ZrPd₂Au in I4/mmm by OFR2 -> density of states within about 0.2 eV of the Fermi energy 0.328 states/eV per atom, avg. Fermi velocity v_F 5.864 10⁵ m/s
SrSnS3 in Pnma by DFT (r2SCAN) (remark: doubtful) -> static ε_r 27.8
Mg₃Sn₂Te₅ in C2/m by DFT (r2SCAN) -> conduction-band effective mass 0.25 m_e
KGaO2 in P63/mmc by DFT-PBEsol -> calculated band-gap energy 3.27 eV
LiBeAs in P6₃mc by DFT-PBEsol -> bulk modulus B 74 GPa
YSeI in Pmmn by HSE06+BSE -> E_b (lowest direct exciton) 0.416 eV, 589 nm refractive index with excitonic contributions included 2.564
rhombohedral BiAlO₃ in R3c by DFT (LDA) -> calculated band-gap energy 2.86 eV
SrCr₂C₂ in I4/mmm by DFT-PBEsol -> transverse acoustic velocity v_T in polycrystalline form 3.016 km/s, Debye temperature from elastic constants 417.7 K
Hf4NiCu in P4/mmm by hybrid DFT (HSE06) -> lowest zone-center optical phonon frequency (negative if imaginary) 49.48 cm-1
ordered Rb₀.₅K₁.₅In₂PbSn in I4mm by hybrid DFT (HSE06) -> calculated band-gap energy 0.00 eV
Sr₂CN₂BrI in Cm by PET-MAD-S 1.6 (machine-learned potential) (remark: without LO-TO splitting) -> maximum zone-center phonon frequency (no LO-TO splitting) 1957 cm-1
AuIn2SnBi in P3m1 by MS2 (remark: doubtful: it includes the strain energy of another functional's geometry) -> formation enthalpy -0.05 eV/atom
LaLuCu₂O₂S₂ in P4mm by DFT-PBEsol -> conduction-band effective mass 0.33 m_e
PtMo₂S₃Se₃ in P3m1 by rVV10 -> bulk modulus B 47 GPa
K₂InBiBr₆ in R3 by DFT (r2SCAN) -> atomic volume 39.0 Å^3/atom
Pd₃Se₂ in R32 by DFT-PBEsol -> C33 163.6 GPa, C44 36.19 GPa, ħω_p (directional average) 3.405 eV, in-plane Drude plasma frequency 3.353 eV, ω_p ∥ c 3.506 eV, direction-averaged ρλ 21.71 10⁻¹⁶ Ω m²
ordered GaP₀.₅As₀.₂₅Sb₀.₂₅ in P3m1, +2% uniaxial strain along [1-100] by SG4 -> ΔE vs. the undeformed cell 2.341 meV/atom, longitudinal stress in uniaxial tension (+) or compression (−) 1.977 GPa
ZnInAlSeTe₃ in P1 by optB88-vdW -> calculated band-gap energy 1.06 eV
TiGaAl2 in I4/mmm by DFT (r2SCAN) -> electrical resistivity at 300 K 9.9 μΩ·cm
Ca₂Pt₃Au₃Al₄ in Cmmm by DFT-PBEsol (remark: doubtful) -> density of states within about 0.4 eV of the Fermi energy 0.440 states/eV per atom
Fe₂Ni₂Al in R3̄m by HISS -> net magnetic moment μ 1.49 μB/atom
IrGaS in Pmn2₁ by DFT (r2SCAN) -> formation enthalpy -0.52 eV/atom
CdHg4Se4Te in I-4m2 by DFT (LDA) -> formation enthalpy -0.25 eV/atom
Ca2VO4 in I4/mmm by PET-OMat-S (machine-learned potential) (remark: without LO-TO splitting) -> maximum zone-center phonon frequency (no LO-TO splitting) 620 cm-1
La₂Ag₂O₅ in C2/m by r2SCAN+D3(BJ)+SOC -> calculated band-gap energy 0.00 eV
ordered Mg₀.₅Zn₀.₅SiP₂ in I4̄ by DFT-PBEsol (remark: without LO-TO splitting) -> maximum zone-center phonon frequency (no LO-TO splitting) 478 cm-1
C in Fd-3m, +1.2% uniaxial strain along [111] by r2SCAN+D4 -> ΔE vs. the undeformed cell 3.049 meV/atom, longitudinal stress in uniaxial tension (+) or compression (−) 14.32 GPa
Mg₂Zn₄S₅Se in P3m1 by DFT-PBEsol -> lowest zone-center optical phonon frequency (negative if imaginary) 34.91 cm-1, one-third of the trace of the high-frequency dielectric tensor 5.575, n_avg (long-wavelength limit, mean over directions) 2.361, signed birefringence (n_ε − n_ω) -0.039
Ca₂Ge₃ in C2/m by DFT-PBEsol (remark: without LO-TO splitting) -> maximum zone-center phonon frequency (no LO-TO splitting) 209 cm-1
MoRuNiAl in F4̄3m by DFT (r2SCAN) -> formation enthalpy -0.24 eV/atom
BC8 Si, at 4.5 GPa by DFT-PBEsol (remark: without LO-TO splitting) -> maximum zone-center phonon frequency (no LO-TO splitting) 492 cm-1; vs observed: Si (diamond, Fd-3m) at ambient pressure: highest zone-centre phonon = 15.56 THz (Raman spectroscopy)
La2AgCuSi2 in P-6m2 by hybrid DFT (HSE06) -> calculated band-gap energy 0.00 eV